crystal  system  functional  remark  result
bare (110) face of molybdenum  reaction [C4H10O3P]* + Mo(PhEt)2 → [C4H10O3P]Mo(PhEt)* + PhEt (Mo(PhEt)2 = bis(ethylbenzene)molybdenum) at a full inhibitor layer of butylphosphonic acid (bound by BuPO3H2 → PC4H10O3* + ½ H2; 5.9 per nm²), less one molecule per cell,, 10 Pa gas pressure, 1.54 nm² cell  transition-state theory on rev-vdW-DF2//r2SCAN+rVV10  not checked against measurements; from a constrained structure, not a true saddle; its electronic state is in doubt; the reference layer relaxed to a lower form; with estimated vibrations  log10 of the rate constant of the reaction from the adsorbed state in s⁻¹ (250 °C) -38.1
methylated amorphous SiO2 (a model of SiOCH), with 2.8 Si-CH3 and 1.4 OH per nm²  reaction O-H* + HfCl4 → O-HfCl3* + HCl at a full inhibitor layer of butylphosphonic acid (bound by BuPO3H2 + OH* → PC4H10O3* + H2O; 0.7 per nm²), 1.45 nm² cell, gas at 10 Pa  transition-state theory on ωB97M-V//r2SCAN+rVV10  not checked against measurements; one patch of a glass that a learned potential made; the slab may have a lower form; with estimated vibrations  log10 of the rate constant of the reaction from the adsorbed state in s⁻¹ (250 °C) -6.5
amorphous WO3 slab with a surface OH density of 4.1 per nm², modeling the native oxide on tungsten  reaction HfCp(NMe2)3 → Hf(C5H5)(NMe2)2* + NMe2* (HfCp(NMe2)3 = (cyclopentadienyl)tris(dimethylamido)hafnium), 10 Pa gas pressure, 1.46 nm² cell  transition-state theory on optB88-vdW//r2SCAN+rVV10  r2SCAN+rVV10 missed its lab check on sticking probabilities; one patch of a glass that a learned potential made; with estimated vibrations  log10 of the rate constant of the reaction from the adsorbed state in s⁻¹ (250 °C) 11.0
monoclinic ZrO2(-111), hydroxylated (4.5 bridging OH per nm²)  reaction HfCp(OMe)3 → Hf(C5H5)(OMe)2* + OMe* (with one of the surface's OH pulled off it and onto the Hf; HfCp(OMe)3 = (cyclopentadienyl)trimethoxohafnium), 10 Pa gas pressure, 1.33 nm² cell  transition-state theory on ωB97M-V//r2SCAN+rVV10  r2SCAN+rVV10 missed its lab check on sticking probabilities; includes a rearrangement of the surface; with estimated vibrations  log10 of the rate constant of the reaction from the adsorbed state in s⁻¹ (250 °C) 3.5
amorphous Ta2O5 (4.7 OH per nm²) with Ru(EtCp)2 chemisorbed at a surface O-H site as O-Ru(EtCp)* after loss of one ethylcyclopentadiene molecule  reaction Ru(EtCp)* + H2 → RuH* + EtCpH, 10 Pa gas pressure, 1.27 nm² cell  transition-state theory on HSE06-D3(BJ)//r2SCAN+rVV10  not checked against measurements; a lower path may exist; one patch of a glass that a learned potential made; the adsorbed molecule has a nearly broken bond; the saddle covers only part of the step; the slab has a lower form; with estimated vibrations  log10 of the rate constant of the reaction from the adsorbed state in s⁻¹ (250 °C) -1.6
amorphous Al2O3 with 7.2×10¹⁴ OH/cm²  reaction O-[C3H9Si]* + MoOCl4 → O-MoCl4(O[C3H9Si])* at a full inhibitor layer of (dimethylamino)trimethylsilane (bound by SiMe3(NMe2) + H* → SiC3H9* + C2H7N; 2.7 per nm²), 10 Pa gas pressure, 1.11 nm² cell  transition-state theory on rev-vdW-DF2//r2SCAN+rVV10  not checked against measurements; an unconfirmed saddle; one patch of a glass that a learned potential made; the slab has a lower form; with estimated vibrations  log10 of the rate constant of the reaction from the adsorbed state in s⁻¹ (400 °C) -0.2
amorphous Si2N2O (1.7 NH2/nm², 3.4 OH/nm², 3.4 NH/nm²)  reaction O-H* + HfCp(NMe2)3 → O-Hf(NMe2)3* + CpH (HfCp(NMe2)3 = (cyclopentadienyl)tris(dimethylamido)hafnium), 10 Pa gas pressure, 1.18 nm² cell  transition-state theory on optB88-vdW//r2SCAN+rVV10  r2SCAN+rVV10 missed its lab check on sticking probabilities; its edge-sharing tetrahedra may be unusually reactive; one patch of a glass that a learned potential made; the slab has a lower form; with estimated vibrations  log10 of the rate constant of the reaction from the adsorbed state in s⁻¹ (250 °C) 4.8
clean TiN (100) facet  reaction [C4H9S]* + RuCp2 → C5H5* + [C4H9S]Ru(C5H5) (RuCp2 = bis(cyclopentadienyl)ruthenium) at a full inhibitor layer of butanethiol (bound by BuSH → C4H9S* + ½ H2; 5.6 per nm²), 10 Pa gas pressure, 1.78 nm² cell  transition-state theory on optB88-vdW//r2SCAN+rVV10  not checked against measurements; from a constrained structure, not a true saddle; the reference layer relaxed to a lower form; with estimated vibrations  log10 of the rate constant of the reaction from the adsorbed state in s⁻¹ (250 °C) -54.9
amorphous Si3N4 with 4.3 NH2 and 4.3 NH per nm², carrying the product of Mo(cht)(CO)3 → Mo(cht)(CO)2* + CO  reaction Mo(cht)(CO)2* + H2 → MoH(CO)2(cht·H)*, 1.16 nm² cell, gas at 10 Pa  transition-state theory on rev-vdW-DF2//r2SCAN+rVV10  not checked against measurements; a lower path may exist; its edge-sharing tetrahedra may be unusually reactive; one patch of a glass that a learned potential made; the slab has a lower form  log10 of the rate constant of the reaction from the adsorbed state in s⁻¹ (250 °C) -0.5
amorphous HfO2 with 6.7×10¹⁴ OH/cm²  reaction [C4H9S]* + HfCp2Me2 → Me* + [C4H9S]Hf(C5H5)2Me (HfCp2Me2 = bis(cyclopentadienyl)dimethylhafnium) at a full inhibitor layer of butanethiol (bound by BuSH + OH* → C4H9S* + H2O; 3.3 per nm²), less one molecule per cell,, 10 Pa gas pressure, 1.19 nm² cell  transition-state theory on rev-vdW-DF2//r2SCAN+rVV10  not checked against measurements; an unconfirmed saddle; one patch of a glass that a learned potential made; with estimated vibrations  log10 of the rate constant of the reaction from the adsorbed state in s⁻¹ (250 °C) -0.7
amorphous TiO2 with 4.1×10¹⁴ OH/cm²  reaction O-[C6H11]* + MoO2Cl2 → O-MoOCl2(O[C6H11])* at a full inhibitor layer of 3-hexyne (bound by hexyne + H* → C6H11*; 2.7 per nm²), less one molecule per cell,, 10 Pa gas pressure, 1.46 nm² cell  transition-state theory on optB88-vdW//r2SCAN+rVV10  not checked against measurements; one patch of a glass that a learned potential made; with estimated vibrations  log10 of the rate constant of the reaction from the adsorbed state in s⁻¹ (400 °C) 0.8
2×1-reconstructed Si(100) with both atoms of each dimer terminated by one H apiece  reaction BuPO3H2 → O2P(OH)Bu* + H* (by O-H scission, opening one of the surface's Si-Si bonds; BuPO3H2 = butylphosphonic acid), 10 Pa gas pressure, 1.18 nm² cell  transition-state theory on rev-vdW-DF2//r2SCAN+rVV10  this method missed its lab check on sticking probabilities; a lower path may exist; with estimated vibrations  log10 of the rate constant of the reaction from the adsorbed state in s⁻¹ (250 °C) 2.0
bare (110) face of tungsten  reaction HfCp(NMe2)3 → Hf(C5H5)(NMe2)2* + NMe2* (HfCp(NMe2)3 = (cyclopentadienyl)tris(dimethylamido)hafnium) at a full inhibitor layer of trimethylamine (bound by NMe3 → C3H8N* + ½ H2; 3.4 per nm²), 10 Pa gas pressure, 1.48 nm² cell  transition-state theory on rev-vdW-DF2//r2SCAN+rVV10  not checked against measurements; from a constrained structure, not a true saddle; with estimated vibrations  log10 of the rate constant of the reaction from the adsorbed state in s⁻¹ (250 °C) -29.5
wurtzite CoO(0001) with 5.7 bridging OH per nm² (a model of cobalt's native oxide)  reaction HfCl4 → HfCl3* + Cl* at a full inhibitor layer of acetic acid (bound by AcOH + OH* → C2H3O2* + H2O; 5.7 per nm²), less one molecule per cell,, 1.40 nm² cell, gas at 10 Pa  transition-state theory on optB88-vdW//r2SCAN+rVV10  not checked against measurements; from a constrained structure, not a true saddle; this method nearly closes the oxide's gap; with estimated vibrations  log10 of the rate constant of the reaction from the adsorbed state in s⁻¹ (250 °C) 8.4
Cu native-oxide surrogate, Cu2O(100) with 5.6 bridging OH per square nanometer  reaction [C4H9S]* + Ru(tmm)(CO)3 → [C4H9S]Ru(tmm)(CO)2* + CO (Ru(tmm)(CO)3 = tricarbonyl(trimethylenemethane)ruthenium) at a full inhibitor layer of butanethiol (bound by BuSH + OH* → C4H9S* + H2O; 5.6 per nm²), less one molecule per cell,, 10 Pa gas pressure, 1.43 nm² cell  transition-state theory on optB88-vdW//r2SCAN+rVV10  not checked against measurements; from a constrained structure, not a true saddle; with estimated vibrations  log10 of the rate constant of the reaction from the adsorbed state in s⁻¹ (250 °C) -30.0
dimerized (100) face of Si0.5Ge0.5 (2×1 reconstruction, every dimer atom singly H-terminated)  reaction Si-H* + Ru(tmm)(CO)3 → Si-Ru(CO)3(tmm·H)* (Ru(tmm)(CO)3 = tricarbonyl(trimethylenemethane)ruthenium), 10 Pa gas pressure, 1.22 nm² cell  transition-state theory on ωB97M-V//r2SCAN+rVV10  r2SCAN+rVV10 missed its lab check on sticking probabilities; from a constrained structure, not a true saddle; one random arrangement of the alloy; with estimated vibrations  log10 of the rate constant of the reaction from the adsorbed state in s⁻¹ (250 °C) -7.9
(2×2) oxygen-covered Ru(0001) surface (¼ ML in threefold hcp sites)  reaction H2 → H* + H* (with one H going to the surface's O), 10 Pa gas pressure, 1.01 nm² cell  transition-state theory on rev-vdW-DF2//r2SCAN+rVV10  r2SCAN+rVV10 missed its lab check on barriers; with estimated vibrations  log10 of the rate constant of the reaction from the adsorbed state in s⁻¹ (250 °C) 1.9
amorphous MoO3 slab with a surface OH density of 4.1 per nm², modeling the native oxide on molybdenum  reaction O-[C3H9Si]* + MoO2Cl2 → O-MoOCl2(O[C3H9Si])* at a full inhibitor layer of (dimethylamino)trimethylsilane (bound by SiMe3(NMe2) + H* → SiC3H9* + C2H7N; 2.7 per nm²), less one molecule per cell,, 10 Pa gas pressure, 1.46 nm² cell  transition-state theory on HSE06-D3(BJ)//r2SCAN+rVV10  not checked against measurements; from a constrained structure, not a true saddle; one patch of a glass that a learned potential made; with estimated vibrations  log10 of the rate constant of the reaction from the adsorbed state in s⁻¹ (400 °C) -6.0